Calculated properties

| Compound | Symmetry | System | Method | Remark | Result |
|---|---|---|---|---|---|
| cubic diamond (C) | - | substitutional sodium, charge -2, spin 1/2, about C3v symmetry, nucleus: Na with 12 C at 1.86 to 2.57 Å, part of the defect, 1.86 Å from the atom with the most spin | DFT-HSE06 | the isotropic part lacks core polarization | A(²³Na) principal component of smallest magnitude -49.5 MHz; principal component of the sodium-23 hyperfine interaction with the second-largest magnitude -49.5 MHz; A(²³Na) principal component of largest magnitude 65.0 MHz |
| anion-substituted WZ Zn$_{0.67}$Mg$_{0.33}$O ([Se] = 4.17% of anions) | - | zero pressure, one Zn$_{32}$Mg$_{16}$O$_{46}$Se$_2$ SQS | r2SCAN+rVV10 | - | average Z*$_{Born}$(Se) for directions perpendicular to c -1.31 e; mean Born effective charge of selenium parallel to the c axis -1.46 e |
| reaction Ir(Me-amd)(CO)2* → Ir(CO)2* + Me-amd* on Ir(111) precovered with 23.0 B per nm² | - | 1.61 nm² cell, Me-amd: N,N'-dimethylacetamidinate | harmonic transition-state theory on rev-vdW-DF2 | this method missed its lab check on clean surfaces' barriers; the layer has a lower arrangement that the search missed; the barrier may be far too high, as the path may not begin at the reactant's lowest pose; the search may have missed a lower arrangement of the layer; DFT didn't follow the whole path; may be too fast, as any rise to the separated fragments isn't counted | log10 of the forward rate coefficient in s⁻¹ at 200 °C 1.1; log10 of the forward rate coefficient in s⁻¹ at 300 °C 3.2; log10 of the forward rate coefficient in s⁻¹ at 400 °C 4.6; log10 of the reactive sticking probability at 300 °C 0.0 |
| Y$_2$O$_3$(111) (bixbyite, hydroxylated, bridging OH: 3.1 nm⁻²) | - | surface Y atom (bonded to 5 O, and to N of the adsorbate; 1.3 Å below the adsorbate-free surface's top heavy atom; one of 2 alike) beside the adsorbed product of the step O-H* + Ti(NMe2)4 → O-Ti(NMe2)3* + HNMe2, adsorbate coverage of 0.52 per nm² | PBEsol ΔSCF on r2SCAN+rVV10 geometries | its lab check passed, but had no case like this; the product may have lower forms; less sure for a transition metal in a compound | XPS chemical shift of Y 3d5/2 from the substrate component 0.10 eV |
| (100) crystal face of the δ form of ZnCl$_2$ | - | reaction Zn(PEt3)2* + 2 Cl* → Zn vacancy + ZnCl2(PEt3)2(g) at a top Zn atom (originally bonded to 4 Cl), in-plane supercell area: 1.82 nm2 | r2SCAN+rVV10 | not checked against measurements | ΔE$_{des}$ of the etch product 2.20 eV |
| tetragonal Ti$_2$CN | No. 141 | vacancy-mediated indium diffusion, ordered alloy, substitutional on the Ti site, paired with a Ti vacancy | RPBE on r2SCAN geometries | the same calculation in r2SCAN missed its lab check; diffusion in real samples may be far faster | activation energy of diffusion with equilibrium vacancies, referenced to bulk Ti 9.01 eV |
| a (101) superlattice of rutile TiO2 and ZrO2 | - | 2 and 2 cation planes in turn, stress-free, space group P21/c | r2SCAN+rVV10 | not checked against measurements | effective CN of Zr atoms 6; greatest distance of any Zr atom from its ideal site 0.11 angstrom; greatest distance of any O atom from its ideal site 0.21 angstrom |
| monoclinic HfO$_2$ | - | titanium-on-hafnium substitution neighboring a vacant oxygen site, charge-state-specific ground-state geometry | DFT-HSE06 | the supercell may bias an open shell's anisotropy; not checked against measurements | formation energy relative to the unstrained crystal at -1.5% hydrostatic volume strain, defect charge 0 -69 meV; formation energy relative to the unstrained crystal at +1.5% hydrostatic volume strain, defect charge 0 66 meV; change in defect formation energy at -2% biaxial strain in the (001) plane for charge state 0 -137 meV; change in defect formation energy at +2% biaxial strain in the (001) plane for charge state 0 49 meV; change in defect formation energy at -1% strain under uniaxial stress along [100], charge state 0 -9 meV; change in defect formation energy at +1% strain under uniaxial stress along [100], charge state 0 5 meV |
| clean MgO(100) surface | - | reaction Mg* + 2 HCl(g) + 2 PEt3(g) → Mg vacancy holding 2 H + MgCl2(PEt3)2(g) at a top Mg atom (originally bonded to 5 O), in-plane supercell area: 1.41 nm2 | ωB97M-V//r2SCAN+rVV10 | not checked against measurements | overall reaction energy per removed atom -1.19 eV |
| self-supporting (110) sphalerite-type ZnO film (F-43m) containing 10 cation layers | - | 4.5 × 4.5 × 4.5 Å cell setting, 2×2 lateral supercell, uptake of 3 H$_2$O per 58 Å² of each surface | r2SCAN+rVV10 | not checked against measurements | average bond length of 3-fold coordinated surface O 1.95 angstrom; mean Bader charge of 3-coordinate oxygen at the surface -1.24 e; mean d(M–OH) for surface OH bonded to 2 cations 2.06 angstrom; average Bader charge per surface OH group with 2 cation neighbors -0.68 e; mean d(M–OH) for surface OH bonded to 3 cations 2.07 angstrom; average Bader charge per surface OH group with 3 cation neighbors -0.66 e |
| a Ge vacancy near the interface of HfO2 on Ge(001) | - | 1.8 Å into the Ge from interface 1, the upper (001) face of Ge against HfO2, at a site bonded to 4 Ge | DFT-HSE06 | one site in one model; the defect moves or rebonds away from this site; includes a wider rearrangement of the stack; this method missed its lab check | energy of the +3/+2 charge transition level above the valence-band maximum of germanium 0.03 eV; trap level depth E$_c$ − E$_t$ for the +3/+2 transition, relative to E$_c$ of germanium 0.63 eV; E$_t$ − E$_v$ (+3/+2), a-HfO$_2$ 1.90 eV; separation between the amorphous HfO$_2$ conduction-band edge and the +3/+2 trap level, E$_C$ − E$_t$ 3.65 eV |
| rutile TiO$_2$ | No. 136 | nickel-on-titanium substitution, overall spin moment 2 μB when the defect charge is +2, 1 μB when it is +1 | DFT-HSE06 | the same atoms are lower as another defect; the spin is unsure; one charge is never the lowest (negative U); depends on the cell's size | mass-weighted displacement ΔQ between charge states +2 and +1 3.35 amu^½ Å; largest single-atom relaxation between charge states +2 and +1 0.21 angstrom |
| A-type La$_2$O$_3$ | - | nitrogen-on-oxygen substitution neighboring a zirconium-on-lanthanum substitution, charge -2, on the O site with 6 La at 2.73 Å, atom: Zr with 1 N at 2.09 Å and 4 O at 2.09 to 2.41 Å, part of the defect | HSE06 ΔSCF on r2SCAN geometries | such values missed their lab check, which had only other elements | Zr 3d XPS chemical shift vs. Zr on the La site (q = +1) -2.82 eV |
| gaseous HfCl3I | - | name: trichloroiodohafnium | G0W0@ωB97X-D3(BJ)//ωB97X-D3(BJ) | not checked against measurements | ionisation energy of occupied level 1, counted from the highest, degenerate levels grouped 10.5 eV; ionisation energy of occupied level 2, counted from the highest, degenerate levels grouped 11.7 eV; ionisation energy of occupied level 3, counted from the highest, degenerate levels grouped 12.1 eV; ionisation energy of occupied level 4, counted from the highest, degenerate levels grouped 12.5 eV; ionisation energy of occupied level 5, counted from the highest, degenerate levels grouped 13.0 eV; ionisation energy of occupied level 6, counted from the highest, degenerate levels grouped 13.5 eV |
| Ag diffusion in bulk Rh | - | - | RPBE | the same calculation in r2SCAN missed its lab check | Q = E$_f$ + E$_m$ (E$_f$ = 0 if no defect must form) 3.20 eV |
| CH$_2$OH/Ru(0001) precovered with tmm at a density of 2.9 nm⁻² | - | 1.02 nm² cell, tmm: trimethylenemethane | RPBE//rev-vdW-DF2 | the same calculation in rev-vdW-DF2 missed its lab check on clean surfaces | E$_{form}$ (ref. CH$_4$(g), H$_2$O(g), H$_2$(g)) 2.91 eV; weakening of adsorption relative to the clean surface (positive if weaker) 1.20 eV |
| rutile GeO2 (P42/mnm) with Sb on 4.17% of the Ge sites (1.5×10²¹ cm⁻³) | - | periodic array of neutral dopants, at the undoped r2SCAN lattice, no spin-orbit coupling | LAK on r2SCAN geometries | the same calculation in HSE06 missed its lab check | Moss–Burstein shift from rigid-band filling of the pure host to the same electron concentration 1.502 eV; rigid-band electron optical effective mass of the undoped host at equal carrier density 0.490 m0; unscreened plasma energy of the undoped host in the rigid-band approximation at the same electron concentration 2.05 eV |
| hollow-site C adatom dangling bond backed by three Si near the SiO$_2$/4H-SiC interface on the polar faces (model 3) | - | 0.5 Å into the amorphous SiO2 from interface 1, the Si face, (0001), of 4H-SiC against SiO2, total charge 0, reaction: C• + H2 → C-H + H | HISS | one path at one site in one model; the reactants have a lower arrangement; the same calculation in HSE06 missed its lab check | forward activation energy 0.19 eV |
| hydroxylated, reconstructed tetragonal SrTiO$_3$(001) with a SrO termination, twofold Sr-bridging OH and lattice OH, after adsorbing 6.6 HF per nm² | - | in-plane supercell area: 1.21 nm2 | RPBE//r2SCAN+rVV10 | a rebuilt layer, which a real surface needn't reach | vacuum level shift relative to the unmodified surface, referenced to the electrostatic potential deep in the slab 1.32 eV |
| amorphous mixed oxide of indium, gallium and zinc in the atomic proportions 1:3:2 | - | Ga atom (bonded to 4 O; 3.88 Å from the defect) at interstitial H (charge +1; as a hydroxyl; nearest metals Ga at 2.3 Å, Ga at 2.4 Å, Zn at 2.5 Å, Zn at 2.9 Å and Ga at 3.1 Å) | DFT-r2SCAN | such values missed their lab check; a learned potential made the glass; includes a lasting rearrangement of the glass | quadrupole interaction constant C_Q of the ⁷¹Ga nucleus 13.2 MHz; quadrupolar asymmetry parameter η$_Q$ 0.46 |
| alpha-Al2O3 | R-3c | interstitial Co, charge +2, spin 3/2, about Ci symmetry, nucleus: Al with 6 O at 1.83 to 2.01 Å, 3.69 Å from the atom with the most spin, mean of 2 alike | DFT-HSE06 | the isotropic part lacks core polarization | isotropic component of the aluminum-27 hyperfine interaction 1.20 MHz; ²⁷Al anisotropic hyperfine constant b (A∥ = a + 2b) 0.47 MHz |
| reaction NiCl2* + H* → NiCl* + HCl* on Ni-terminated δ-Ni2Si(100) (axes b < a < c) precovered with 11.5 H per nm² | - | periodic surface cell of 1.05 square nanometres | harmonic transition-state theory on rev-vdW-DF2 | this method missed its lab check on clean surfaces' barriers; the layer rearranges into a higher form than its reference, and a lower one may exist; the path's real top is probably higher; only an estimate, as no saddle converged | log10 of the forward reaction rate per site in s⁻¹ at unit coverages and 200 °C 8.4; log10 of the forward reaction rate per site in s⁻¹ at unit coverages and 300 °C 9.2; log10 of the forward reaction rate per site in s⁻¹ at unit coverages and 400 °C 9.8 |
| W2C | P-31m | interstitial Cl, under 1 bar of Cl2, if no compound forms | RPBE on rescaled r2SCAN geometries | not checked against measurements | log10 of the equilibrium concentration of dissolved Cl in atoms per host atom at 100 °C -84.2; log10 of the equilibrium concentration of dissolved Cl in atoms per host atom at 400 °C -49.2; log10 of the equilibrium concentration of dissolved Cl in atoms per host atom at 800 °C -32.9 |
| 2H-MoS$_2$ | No. 194 | carbon-on-sulfur substitution neighboring a carbon-on-sulfur substitution, 2H polytype, at the measured lattice, charge -2, D3h symmetry, local vibrational mode: the 3rd highest of 4, shared by the defect's C and C, 2-fold degenerate | RPBE | - | harm. freq. 675 cm⁻¹ |
| atomic Si adsorbed on Si-terminated Mo3Si(110) precovered with 14.8 Si per nm² | - | periodic surface cell of 1.35 square nanometres | r2SCAN+rVV10//rev-vdW-DF2 | the same calculation in rev-vdW-DF2 missed its lab check on clean surfaces; the layer has a lower arrangement that the search missed | ΔE$_f$ [SiH$_4$(g)/H$_2$(g) reference] 0.26 eV; weakening of adsorption relative to the clean surface (positive if weaker) 0.77 eV |
| reaction Ti(N(CH3)2)2Cl2* → Ti(N(CH3)2)Cl2* + N(CH3)2* on Al-terminated γ-TiAl(110) precovered with 17.5 Al per nm² | - | periodic surface cell of 1.37 square nanometres | harmonic transition-state theory on optB88-vdW//rev-vdW-DF2 | the same calculation in rev-vdW-DF2 missed its lab check on clean surfaces' barriers; may be too fast, as any rise to the separated fragments isn't counted | log10 of the forward rate coefficient in s⁻¹ at 200 °C 9.9; log10 of the forward rate coefficient in s⁻¹ at 300 °C 10.6; log10 of the forward rate coefficient in s⁻¹ at 400 °C 11.1; log10 of the reactive sticking probability at 300 °C 0.0 |
| dissociation of adsorbed AlH(CH$_3$)$_2$ into adsorbed Al(CH$_3$)$_2$ and H on Al/Rh-terminated RhAl(110) with 15.8 preadsorbed Al atoms per nm² | - | periodic surface cell of 1.01 square nanometres | rev-vdW-DF2 | this method missed its lab check on clean surfaces' barriers; the surface itself rearranges; the clean surface was searched harder than the layer; the clean surface's value is doubtful | transition-state energy relative to that on the clean surface, both referenced to the gas phase 1.21 eV |
| cubic CoSi$_2$ | No. 225 | migration of the helium interstitial, migration through the Co site with He kicking out its occupant, at the energy maximum of the 3D diffusion pathway, He adjacent to 8 Si and 6 Co, off-lattice host Co | DFT-r2SCAN | - | closest He-Si contact 2.33 angstrom; closest He-Co contact 2.63 angstrom; distance from He to the nearest occupied ideal Si lattice site 2.26 angstrom; shortest He–V_Co distance 2.6 angstrom |
| BN | F-43m | La on B's site, charge +2, no free-carrier scattering, 1e20 defects/cm³ | HSE06 (partly with r2SCAN force constants) + T-matrix and Boltzmann transport | the same calculation in r2SCAN missed its lab check on dopants that give free carriers; the defect's scattering is probably a little low; from a small supercell, whose images affect the defect strongly | average inverse relaxation time for phonon-defect scattering at 3 THz 6.0 ns⁻¹; average inverse relaxation time for phonon-defect scattering at 4 THz 90 ns⁻¹; average inverse relaxation time for phonon-defect scattering at 6 THz 400 ns⁻¹; average inverse relaxation time for phonon-defect scattering at 8 THz 100 ns⁻¹; average inverse relaxation time for phonon-defect scattering at 12 THz 89 ns⁻¹; average inverse relaxation time for phonon-defect scattering at 16 THz 150 ns⁻¹ |
| NiF2(110) | - | reaction Ni(NH3)2* + 2 F* → Ni vacancy + NiF2(NH3)2(g) at a top Ni atom (originally bonded to 5 F), 1.20 nm² cell | rev-vdW-DF2//r2SCAN+rVV10 | not checked against measurements; a structure isn't fully relaxed; another spin state is close in energy; its electronic state is in doubt | ΔE$_{des}$ of the etch product 3.42 eV |
| α-quartz SiO2 | P3221 | Zr on Si's site next to interstitial Li, charge 0, spin 1/2, about C2 symmetry, nucleus: O with 2 Si at 1.60 to 1.62 Å, 3.86 Å from the atom with the most spin, mean of 2 alike | PBEsol on HSE06 geometries | - | isotropic ¹⁷O hyperfine constant A$_{iso}$ -5.58 MHz; A$_{dip}$(¹⁷O) (A∥ = A$_{iso}$ + 2A_dip) -0.20 MHz; electric quadrupole interaction constant eQV_zz/h of O-17 -4.80 MHz; N↑ − N↓ in the atom's Voronoi cell 0.003 electrons |
| Ca on Ga's site with added H near the interface of Si3N4 on the polar faces of GaN | - | 3.0 Å into the GaN from interface 1, the Ga face, (0001), of GaN against Si3N4 | DFT-r2SCAN | one site in one model; its depth differs with its charge; not checked against measurements | H passivation (binding) energy vs. interstitial H at 4.9 Å depth in GaN, E$_F$ − E$_{VBM}$ = 0 in GaN, positive if bound 1.63 eV; binding energy (bound if positive) versus interstitial H at a depth of 4.9 Å in GaN, Fermi energy at mid-gap of GaN 1.63 eV; dissociation energy to interstitial H 4.9 Å inside the GaN, Fermi level at the bottom of the GaN conduction band 1.63 eV |